Calculated properties

MgPt2In3 (space group R3m), Cu atom occupying a Pt lattice site (next to 5 In and 3 Mg), 1 in 8 / DFT (PBE) / average DOS within approximately ±0.4 eV of the Fermi level 0.380 states/eV per atom
Sn3S5Se, 2D form / DFT (PBEsol) (remark: doubtful) / electron affinity 5.27 eV
zinc-blende BP (space group F-43m), (110) surface, 20.8 Å film / r2SCAN meta-GGA / mean nearest-neighbour (NN) spacing 1.946 Å / z_max − z_min of the slab's atomic positions 19.49 Å / minimum nearest-neighbour distance 1.889 Å
TiP (space group P63/mmc), (11-20) slab, 5.2 Å film / DFT (PBEsol) / surface energy 1.96 J/m^2
GeSe, Te atom occupying a Se lattice site in a sheet, 1 in 18 / DFT-LDA (remark: doubtful: it includes the strain energy of another functional's geometry) / ΔE_sub 0.41 eV
YScNb2O8 (space group P2) / DFT (PBE) (remark: doubtful) / CBM effective mass 2.13 m_e
Mn2Fe2Co (space group C2/m), (100) slab, 5.7 Å film / r2SCAN meta-GGA / net magnetic moment μ 2.97 μB per atom
rhombohedral LaAlO3, Cd atom occupying an Al lattice site, 1 in 8 / DFT (PBE) / net spin magnetization integrated over the cell 1 Bohr magnetons / maximum local spin moment 0.117 Bohr magnetons
Ge5Sn (space group I-4m2), (100) surface, 8.2 Å film, hydrogen-capped / DFT (PBEsol) / ionization potential 4.35 eV
TiO2 (space group I4/mmm) / r²SCAN+rVV10 (remark: doubtful: it includes the strain energy of another functional's geometry) / ΔH_f -3.33 eV per atom [experiment: TiO2 (rutile, P42/mnm): formation enthalpy -218 kcal/mol]
CuInO2 (space group R3m), (11-20) slab, 5.1 Å film / DFT (PBEsol) / surface energy 0.83 J/m^2
wurtzite GaN, Sn atom occupying a Ga lattice site, 1 in 18 / DFT (PBEsol) / cell length a 3.207 Å / lattice parameter c 5.239 Å / avg. dopant–NN distance (4 neighbors) 2.087 Å / per-atom volume change ΔV/V_0 2.702 %